- ordered Ge0.5Si0.5O2 (110) surface [C222_1, orthorhombic], 10.1 Å film: PBE+D3 IP 8.28 eV
- InGaPAs [R3m], (11-20) surface, 6.1 Å film: DFT-HSE06 IP 5.47 eV
- Al2InP3, (010) film, about 12 Å thick ({110} on the underlying cubic axes), with As for the outermost P: DFT-PBE IP 5.29 eV
- boron nitride [Fmm2, orthorhombic], sheet, 3 layers: PBE0@PBE IP 6.90 eV
- S4SnZr (110) surface [Imma, orthorhombic], 10.3 Å film: DFT-PBEsol IP 6.20 eV
- ordered Sn0.5Ge0.5Te (010) surface [Cm, monoclinic], 12.9 Å film: DFT-r2SCAN IP 4.84 eV
- ordered In0.75Ga0.25Te0.5Se0.5 (100) surface [C2, monoclinic], 8.1 Å film: DFT-r2SCAN (remark: doubtful: the cells may differ in a second way, such as a distortion that only some of them made, so their differences needn't come from the stated change) IP 5.18 eV
- BiS2Sb3Te4 (010) surface [Cm, monoclinic], 6.3 Å film: HSE03 (remark: doubtful: the cells may differ in a second way, such as a distortion that only some of them made, so their differences needn't come from the stated change) IP 4.62 eV